Computed values

BiO6Pb2Ta [P4/mmm, no. 123], at 8 GPa by DFT (r2SCAN) -> volume change -5.376 %
F6Mo [P-31m, no. 162], at 1 GPa by HSE06+D3 -> volume change -8.371 %
Mo2Re2S3Te5 [P3m1, no. 156], at 0.5 GPa by r2SCAN+rVV10 -> volume change -1.257 %
CoPd4Zn [P4/mmm, no. 123], at 12 GPa by DFT-PBEsol -> volume change -5.266 %
BaAl2ZrO6 [P4/mmm], at 10 GPa by DFT (r2SCAN) -> volume change -4.278 %
GeN2Sc3 [P63/mmc, no. 194], at 6 GPa by DFT (r2SCAN) -> volume change -3.648 %
CuPd2Sn [P4/mmm, no. 123], at 4 GPa by DFT (r2SCAN) -> volume change -2.367 %
CsPbCO3H [P-6m2, no. 187], at 3 GPa by DFT (r2SCAN) -> volume change -5.909 %
InMg2Pt2Zn [P-4m2, no. 115], at 8 GPa by DFT (r2SCAN) -> volume change -7.096 %
ordered Sn0.6Si0.4 [R-3m, no. 166], at 1.5 GPa by DFT (r2SCAN) -> volume change -2.464 %
CuPd2Pt3 [P-3m1, no. 164], at 6 GPa by DFT (r2SCAN) -> volume change -2.480 %
N2SrZr [I-42d, no. 122], at 4.5 GPa by hybrid DFT (HSE06) -> volume change -5.832 %